Computed values

Q: What does r2SCAN give for an N vacancy with added H near the Al2O3/GaN(0001) interface (0.9 Å from the Al2O3/N-face GaN(000-1) interface (interface 2), on the GaN side) (remark: one site in one model; the passivant doesn't stay bonded at the defect; this method missed its lab check)?
A: The nitrogen-hydrogen bond length, charge state +2 is 1.022 angstrom, the harmonic N–H stretching wavenumber in charge state +2 is 3360 cm^-1, the anharmonic N-H stretch wavenumber, charge state +2 is 3178 cm^-1, the harmonic N–deuterium stretch wavenumber, q = +2 is 2455 cm^-1 and the N-D local vibrational mode (LVM) frequency with anharmonic correction, charge state +2 is 2358 cm^-1.